First-principles data

[GGA-PBE] Zr4CoAu [I422]: lowest optical-branch frequency at the BZ center (negative for an imaginary mode) = 65.78 cm^-1
[SevenNet-0 (machine-learned potential)] MoCrSi2 [P21]: lowest optical-branch frequency at the BZ center (negative for an imaginary mode) = 99.45 cm^-1
[GGA-PBEsol] MoPb2 [P6_422]: lowest optical-branch frequency at the BZ center (negative for an imaginary mode) = 48.55 cm^-1
[PET-OMat-S (machine-learned potential)] ordered InP0.5As0.5 [I-42d]: lowest optical-branch frequency at the BZ center (negative for an imaginary mode) = 58.09 cm^-1
[EAM (force field)] Cu5Ni2 [R-3m]: lowest optical-branch frequency at the BZ center (negative for an imaginary mode) = 50.57 cm^-1
[GGA-PBEsol] HfO6SnSr2 [I4/m]: lowest optical-branch frequency at the BZ center (negative for an imaginary mode) = -75.07 cm^-1, orientationally averaged electronic relative permittivity εr,∞ = 4.263, long-wavelength index of refraction (isotropic average) = 2.065, Δn (ne − no) = 0.031
[PET-OMat-S (machine-learned potential)] In2N5Sc2Y [I4mm]: lowest optical-branch frequency at the BZ center (negative for an imaginary mode) = 89.38 cm^-1
[MACE-MPA-0+D3(BJ) (machine-learned potential)] CdHgSSe [P3m1]: lowest optical-branch frequency at the BZ center (negative for an imaginary mode) = 26.04 cm^-1
[PBE+D3(BJ)] ordered Sb2Se0.5Te2.5 [P2/m]: lowest optical-branch frequency at the BZ center (negative for an imaginary mode) = 43.41 cm^-1
[MACE-MPA-0 (machine-learned potential)] Ti2NbN3 [P-3m1]: lowest optical-branch frequency at the BZ center (negative for an imaginary mode) = 134.9 cm^-1
[MACE-MPA-0 (machine-learned potential)] TiVO4 [P-421m]: lowest optical-branch frequency at the BZ center (negative for an imaginary mode) = 17.15 cm^-1
[SevenNet-0 (machine-learned potential)] Pb2Se3Sn4Te3 [P2/m]: lowest optical-branch frequency at the BZ center (negative for an imaginary mode) = -37.71 cm^-1
[MACE-MPA-0 (machine-learned potential)] IrO4Pt [Cmmm]: lowest optical-branch frequency at the BZ center (negative for an imaginary mode) = 64.74 cm^-1
[EAM (force field)] Fe2Ni3 [C2/m]: lowest optical-branch frequency at the BZ center (negative for an imaginary mode) = 192.6 cm^-1
[GGA-PBEsol] InGaSb2 [Cm]: lowest optical-branch frequency at the BZ center (negative for an imaginary mode) = 42.00 cm^-1
[GGA-PBE] InLiTe2 [P3m1]: lowest optical-branch frequency at the BZ center (negative for an imaginary mode) = 27.14 cm^-1